Simulation summary

Formula; Symmetry; Functional; Root-mean-square displacement of manganese atoms along a at 298 K [Å]; RMS atomic displacement (Mn, b axis, 298 K) [Å]; rms thermal displacement of Mn atoms parallel to c at 298 K [Å]; Root-mean-square displacement of germanium atoms along a at 298 K [Å]; RMS atomic displacement (Ge, b axis, 298 K) [Å]; rms thermal displacement of Ge atoms parallel to c at 298 K [Å]
MnGeO4; Cmmm; r2SCAN+U; 0.050; 0.048; 0.045; 0.053; 0.053; 0.044